Pr₂Ni₂Ag (No. 65) / r2SCAN / heat of formation -0.3 eV/atom
HfSi₂O₆ (No. 15) / r2SCAN / calculated min. direct gap 5.19 eV
V₄Al₂CN (No. 164) / r2SCAN / V/N 12 Å³ per atom
Zr₃GeN (No. 63) / r2SCAN / surface energy γ of the lowest-energy face in its most stable termination 1.62 J m⁻² / Φ (lowest-energy face, lowest-energy termination) 3.77 eV
TiMoC₂(10-14) surface (No. 166) / r2SCAN+rVV10 / workfunction 4.0 eV
Sr17Cu18CdP18 (P-3m1) / HSE06 / volumetric mass density 4.91 g cm⁻³ / energy above the lowest-energy combination of other phases 17 meV/atom
CuAl (No. 129) / r2SCAN / heat of formation -0.1 eV/atom [measured: CuAl (C2/m): formation enthalpy = -9.8 kcal/mol (298 K)]
Ir₂Al (No. 62) / r2SCAN / shear modulus 127 GPa / Young's modulus 332 GPa
Na₁₂Co₄NbO₄(CO₃)₄(PO₄)₃ (No. 1) / r2SCAN+U / maximum on-site magnetic moment 2.61 μB / volume magnetization μ0M 0.00 T / E(lowest non-FM order) − E(FM) -3 meV per magnetic atom
Ta4NbW4 (I4/mmm) / r2SCAN / heat of formation -0.1 eV/atom
LTON (No. 24) / HSE06 / calculated min. direct gap 2.32 eV / calculated Eg (with SOC) 2.28 eV
Zn3TeSe2 (P3m1) / HSE06 / calculated Eg 1.6 eV
CaRh₂Ge₂(001) surface (No. 139) / r2SCAN / workfunction 2.2 eV
Ho₂Pd₂Pb(201) surface (No. 127) / the study of adsorption in HSE06 (starting from r2SCAN's structures) / adsorption energy E_ads of H at the HSE06 level -0.57 eV / adsorption energy E_ads of N at the HSE06 level -0.14 eV / hydrogen adsorption energy minus nitrogen adsorption energy with the HSE06 hybrid functional -0.436 eV
Pd8Au2Tl (C2/m), (010) surface / r2SCAN / workfunction 5.0 eV
Ca₃Cu₂Pb₂As₄(0001) surface (No. 164) / r2SCAN / surface energy 0.1 J m⁻²
ordered DySe₀.₅S₀.₅ (No. 166) / r2SCAN / bulk modulus B0 93 GPa
silicon monoselenide (No. 36) / HSE06 / calculated Eg 0.9 eV
FeSi₁₇N₂₄ (No. 6), temperature: 1600 / PET-OMat, by classical dynamics at 300 K / linear thermal expansion coefficient at 300 K from molecular dynamics with a universal interatomic potential 4.3 10⁻⁶/K
Ca₆Si₂O (No. 14), interstitial Be (Beᵢ) / the study of a defect (r2SCAN, against HSE06's band edges) / defect formation energy at mid-gap under the most favorable growth conditions 1.83 eV / formation energy of the interstitial with the Fermi level at midgap, referenced to the pure element 1.72 eV
Li₂BaTe₂ (No. 164) / r2SCAN / shear modulus 18 GPa / Young's modulus 44 GPa
RbCuPdS₅ (No. 11) / HSE06 / calculated Eg 2.0 eV
ordered In₀.₅Al₀.₅O (No. 166) / r2SCAN / volumetric mass density 6.17 g cm⁻³ / energy above the lowest-energy combination of other phases 66 meV/atom / atomisation energy per atom 5.30 eV/atom / D(EF) 0.00 per eV per atom
Rh2Pd3 (R-3m) / a calculation of the electrons' pair interaction (RPA screening on LDA's bands) / electron-electron repulsion parameter μ 0.58